Within r2SCAN on HSE06 geometries, Ta_i in monoclinic HfO2 (P21/c, no. 14) (charge -2, spin 1/2, about C1 symmetry, nucleus: O with 4 Hf at 2.15 to 2.27 Å and 1 Ta at 2.22 Å, 2.22 Å from the atom with the most spin) (remark: this charge is never the stable one; in a test radical the isotropic part was over 25% off the all-electron value) is found to have a ¹⁷O A_iso of -9.70 MHz and an electron–nuclear dipolar coupling constant T for ¹⁷O (A∥ = A_iso + 2T) of -2.31 MHz.

Within HSE06 on r2SCAN geometries, an O atom (bonded to 1 In and 3 Zn; 3.13 Å from the defect) at an O vacancy holding one H (charge -1; as H on metal; the missing O was bonded to 1 Ga and 3 Zn; nearest metals Ga at 1.8 Å, Zn at 1.9 Å, Zn at 2.2 Å, Zn at 2.6 Å and Zn at 3.3 Å) in amorphous multicomponent oxide with In, Ga and Zn cations in a mole ratio of 1:3:6 (remark: such values missed their lab check; a learned potential made the glass; metals trap two of the electrons, and in HSE06 such forms are almost never as stable as charge +1) is found to have a C_Q(¹⁷O) of -2.35 MHz.

gaseous HfCp(OEt)3 was studied in PBE0-D3(BJ), where its d_min(Hf-C), central atom to ligand equals 2.512 angstrom, its longest center-to-ligand Hf-C distance equals 2.523 angstrom, its Hf-O bond length (central atom to ligand) equals 1.926 angstrom, its intrinsic atomic orbital charge on the central Hf equals 1.49 e and its q(Hf) of the central atom from Bader analysis equals 2.55 e.

2,2,6,6-tetramethyl-3,5-heptanedione (enol) adsorbed on clean W(110) surface (simulation cell cross-section 1.48 nm²) was studied in optB88-vdW//r2SCAN+rVV10 (remark: not checked against measurements), where its energy change on adsorption of the intact molecule (negative if bound) equals -2.64 eV.

Within r2SCAN+rVV10//rev-vdW-DF2, Si(CH3)(OC(CH3)(CHC(CH3)(O)))* → SiOC(CH3)(CHC(CH3)(O))* + CH3* on Co(0001) (remark: not checked against measurements) is found to have a ΔE_rxn (species adsorbed separately) of 0.80 eV.

Within ωB97M-V/SMD//B3LYP-D4, the aqueous-phase hydrolysis of the Si-N linkage by H3O⁺ in the Si(CH2SiH3)(OH)2-NHSiH3 cluster representing SiCN (3 added explicit waters, c(etchant) = 1 mol/L, along the associative path) (remark: this method missed its lab check) is found to have a Gibbs free energy of the reactant complex relative to the separated reactants at 25 °C of 21.9 kJ mol⁻¹, a relative Gibbs energy of TS1 (Si-O formation, 25 °C, separated reactants taken as zero) of 39.4 kJ mol⁻¹, a relative Gibbs energy of the intermediate adduct (25 °C, separated reactants taken as zero) of 26.9 kJ mol⁻¹, a relative Gibbs energy of TS2 (Si-N cleavage and H transfer, 25 °C, separated reactants = 0) of 44.9 kJ mol⁻¹ and a free energy of the product complex with respect to the isolated reactants at 25 °C of -27.5 kJ mol⁻¹.

Within ωB97M-V//r2SCAN+rVV10, the reaction Mo(CO)6 → Mo(CO)5* + CO at a full inhibitor layer of HCOOH (bound by HCOOH + OH* → CHO2* + H2O; 4.1 per nm²) on amorphous SiO2 with 4.1 OH per nm² (1.45 nm² cell) (remark: not checked against measurements; one patch of a glass that a learned potential made; the slab has a lower form) is found to have a reaction energy before product desorption, relative to the separated reactants of 0.38 eV.

wurtzite Al0.67Sc0.33N with Si on 4.17% of the cation sites and C on 4.17% of the anion sites (zero pressure, one Al30Sc16Si2C2N46 SQS) was studied in GGA-PBEsol, where its longitudinal acoustic velocity along c (open circuit) equals 8.57 km s⁻¹.